DFT results

GGA-PBEsol predicts that pyrite-type ruthenium disulphide (Pa-3) has an electron effective mass of 0.34 m₀.
RPBE gives ordered Si0.5Ge2.5N4 (Pm) ((001) in-plane biaxial strain of -0.8%) an electron effective mass of 0.33 m₀.
PBEsol+D3(BJ) predicts that ordered Mg0.5Zn0.5Se (R3m) has an electron effective mass of 0.12 m₀.
AM05 predicts that Hf3Ge3N8 (C2) has an electron effective mass of 0.68 m₀.
LDA gives PbCd3Se4 (Cm) ((100)-plane biaxial strain: +2.4%, cell clamped out of plane) (remark: doubtful: the k-points may have missed a band edge, or a crossing of bands) an electron effective mass of 0.26 m₀.
GLLB-SC predicts that YScInN3 (I4mm) ((100) in-plane biaxial strain of +1%) has an electron effective mass of 0.23 m₀.
GGA-PBEsol gives 8H-silicon carbide an electron effective mass of 0.38 m₀. Measurements on SiC (α, P63mc) find an electron mass of 0.6 m_e (averaged effective mass).
LDA gives arsenolite (arsenic(III) oxide) (Fd-3m) an electron effective mass of 0.74 m₀.
GGA-PBEsol predicts that Ba3ZrSn2O9 (P4/mmm) has an electron effective mass of 0.23 m₀.
GGA-PBE predicts that Ge3N4 (P31c) (+1% uniaxial strain along [0001]) has an electron effective mass of 0.24 m₀.
GGA-PBE predicts that In2Ga2AlN5 (C2221) (-1% uniaxial strain along [010]) has an electron effective mass of 0.11 m₀.
GGA-PBEsol gives Na2TaNO6 (R32) an electron effective mass of 2.00 m₀.
GGA-PBEsol gives ordered Ga1.5Al0.5O3 (R3) ((0001) in-plane biaxial strain of +1.6%) an electron effective mass of 0.26 m₀.
LDA predicts that Zr3Si5C8 (P-4) (+1.5% biaxial strain in the (100) plane) (remark: doubtful: the gap is so narrow that the bands may be inverted) has an electron effective mass of 0.45 m₀.
GGA-PBEsol predicts that LaSc2FeO6 (R3) (remark: doubtful) has an electron effective mass of 5.33 m₀.
PBE+D3(BJ) predicts that zinc blende aluminum antimonide ((111) in-plane biaxial strain of +2.4%) has an electron effective mass of 0.16 m₀. Measurements on unstrained AlSb (F-43m) find an electron mass of 0.3 m_e (mean value).
r²SCAN predicts that PbFCl-type zirconium oxysulfide ((110) in-plane biaxial strain of -2.4%) has an electron effective mass of 0.41 m₀.
GGA-PBEsol gives elpasolite dipotassium sodium hexafluoroaluminate ((111) in-plane biaxial strain of +2%) an electron effective mass of 0.53 m₀.
LDA predicts that cubic spinel zinc indate (+2% uniaxial deformation along [111], cell otherwise fixed) has an electron effective mass of 0.15 m₀.
GGA-PBE predicts that ordered Ga0.5Al0.5P (Pmc21) (+2.4% [001] uniaxial strain) has an electron effective mass of 0.28 m₀.
r2SCAN+D3(BJ) gives SiBr4 (tetrabromosilane) (P21/c) ((100)-plane biaxial strain: +1.5%, cell clamped out of plane) an electron effective mass of 0.74 m₀.
LDA gives β-magnesium dichloride ((0001) in-plane biaxial strain of +0.5%) an electron effective mass of 0.35 m₀.
GGA-PBE predicts that ordered Cd0.5Zn0.5Se (P-4m2) has an electron effective mass of 0.07 m₀.
r²SCAN predicts that LiCuS (P63/mmc) ((0001)-plane biaxial strain: +3%, cell clamped out of plane) has an electron effective mass of 0.19 m₀.
GGA-PBEsol predicts that LaCuSTe (P21/c) ((010)-plane biaxial strain: +1.5%, cell clamped out of plane) has an electron effective mass of 0.28 m₀.
GGA-PBEsol gives BaTiO3 (BTO) (Amm2) (+2% [010] uniaxial strain) an electron effective mass of 0.77 m₀. Measurements on BaTiO3 (P4mm) find an electron mass of 6.5 m_e (n-type).
GLLB-SC predicts that ordered Sn0.2Ge0.1Si0.7 (Cm) ((010)-plane biaxial strain: +2%, cell clamped out of plane) has an electron effective mass of 0.27 m₀.
mBJ predicts that LiCuHgI4 (P222) has an electron effective mass of 0.37 m₀.
GGA-PBEsol gives CdZn2S2Se (Imm2) (at the lattice parameters of MgZn2S2Se) an electron effective mass of 0.13 m₀.
GGA-PBE predicts that chalcopyrite silver aluminium telluride ((001) in-plane biaxial strain of +1.5%) has an electron effective mass of 0.10 m₀.
LDA gives SiCO4 (C2221) (at 15 GPa) an electron effective mass of 1.24 m₀.
r²SCAN gives 4H-ZnS (P63mc) (-0.75% biaxial strain in the (0001) plane) an electron effective mass of 0.20 m₀. Experimentally, unstrained ZnS (hexagonal (C6v)) has an electron mass of 0.28 m_e (single crystal).